Simulation summary

Within r2SCAN+rVV10, a surface Ru atom (bonded to H, O and 9 Ru; 1.1 Å below the adsorbate-free surface's top heavy atom; one of 2 alike) beside reacted HBr (split into Br (on Ru) and H (on Ru)) on O(2×2)/Ru(0001) surface with hcp-site O at 1/4 ML coverage (coverage 0.99 per nm²) (remark: other products may be lower) is found to have a bond length d(Ru-H) of 1.87 Å, a bond length d(Ru-O) of 2.02 Å, a lower end of the Ru–Ru bond-length range of 2.55 Å and a longest Ru–Ru bond of 2.84 Å.

A surface Zn atom (bonded to 4 O; 2.6 Å below the adsorbate-free surface's top heavy atom) beside intact adsorbed HfCl4 on a-InGaZnO<sub>4</sub> (6.9 OH/nm²) (coverage 0.86 per nm²) was studied in r2SCAN ΔSCF on r2SCAN+rVV10 geometries (remark: its lab check passed, but had no case like this; one small patch, and a learned potential made the glass; the surface is metastable, as it has a lower form; its calibration, in a metal, may not carry over; a bond of the surface opens), where its Zn 2p3/2 XPS binding energy referred to the vacuum level of the surface before adsorption and calibrated to a single measured peak equals 1025.71 eV.

Within hybrid DFT (HSE06), substitutional P on the Si site paired with substitutional Ga on the Si site in alpha-quartz SiO<sub>2</sub> in P3<sub>2</sub>21, No. 154 (charge -1, spin 1/2, about C1 symmetry, nucleus: P with 4 O at 1.54 to 1.70 Å, part of the defect and with the most spin) (remark: this charge is never the stable one; the isotropic part lacks core polarization) is found to have an isotropic ³¹P hyperfine coupling constant of 3148 MHz and a dipolar ³¹P hyperfine coupling T (A∥ = A<sub>iso</sub> + 2T) of 140 MHz.

Substitutional Y on the Hf site in monoclinic HfO<sub>2</sub> (charge +1, spin 1, about C1 symmetry, nucleus: Hf with 7 O at 2.04 to 2.22 Å, 2.14 Å from the atom with the most spin) was studied in DD-PBE0 on HSE06 geometries (remark: a lower, rearranged state exists), where its spin density integrated over the atom's Voronoi cell equals -0.014 electrons.

The band of the rock of CH3 bonded to Si (mixed with the wag of SiH2 bonded to C and Ge; the lower in wavenumber of 2 such; one mode per cell) at the reacting site after the step SiH3CH3(g) → SiH2CH3* + H* (at neighbouring atoms of two dimers in one row (bare Si and bare Ge)) on clean Si(001)-(2×1) surface (2.4 nm² cell) was studied in DFT (PBEsol) (remark: not checked against measurements; the product may have lower forms), where its infrared intensity per cell for polarization perpendicular to the surface equals 89 km/mol.

Within PBEsol ΔSCF on HSE06 geometries, an Al atom (bonded to 5 O at 1.86 to 1.96 Å; 4.5 Å into the amorphous Al2O3 from the interface) in a stack of Al<sub>2</sub>O<sub>3</sub> on the In-terminated (001) face of InP (remark: atoms' shifts narrowly missed their lab check; one small model of the interface; the frozen core made Al's shifts 12% off in test molecules) is found to have an Al 2p core-level shift with respect to the mean binding energy in the a-Al<sub>2</sub>O<sub>3</sub> interior of 0.35 eV, an Al 2p BE shift due to initial-state effects, relative to the average BE inside the a-Al<sub>2</sub>O<sub>3</sub> layer of 0.36 eV and a final-state contribution to the Al 2p core-level shift relative to the mean line inside the amorphous Al<sub>2</sub>O<sub>3</sub> of -0.01 eV.

Within hybrid DFT (HSE06), Si on the N site paired with substitutional O on the N site in β-Si<sub>3</sub>N<sub>4</sub> in P6<sub>3</sub>/m, No. 176 (in its lowest form at each charge) (remark: the supercell may bias an open shell's anisotropy; not checked against measurements) is found to have a thermodynamic transition level ε(0/-1) relative to the valence band maximum at a hydrostatic volumetric strain of -1.5% of 4.111 eV, a thermodynamic transition level ε(0/-1) relative to the valence band maximum at a hydrostatic volumetric strain of +1.5% of 3.825 eV, a Fermi level above E<sub>V</sub> at which the stable charge state changes between 0 and -1, with -2% biaxial strain in the (001) plane of 3.901 eV, a CTL (0/-1) from the valence band edge at -1% strain, [100] uniaxial loading, most favourable orientation of 4.041 eV and a CTL (0/-1) from the valence band edge at +1% strain, [100] uniaxial loading, most favourable orientation of 4.030 eV.

Within DFT (r2SCAN), (0001) cleavage through a layer of interstitial H in SiC in P6<sub>3</sub>mc, No. 186 (4H polytype, 24.4 H per nm² or 2 per primitive cell of the plane, neutral cell, cut between atomic planes 1.89 Å apart, with Si outermost on one side and C on the other) (remark: not checked against measurements; may depend on the slab's thickness; the guests by themselves already part the crystal) is found to have a change in relaxed ideal work of fracture per H atom (energy at the new surface minus that in the bulk, negative if embrittling) of -1.77 eV, a relative change in relaxed work of separation with respect to the pure crystal of -98.9 % and a relaxed W<sub>sep</sub> (total for the two surfaces) of 0.080 J/m2.

Within rev-vdW-DF2, SiH<sub>4</sub>* → SiH<sub>3</sub>* + H* on Mo(110) precovered with 2.9 (CH<sub>3</sub>)<sub>3</sub>CN/nm² (1.75 nm² cell) (remark: this method missed its lab check on clean surfaces' barriers; an adsorbed state may be short-lived) is found to have a reverse activation barrier from the separately adsorbed products of 0.59 eV.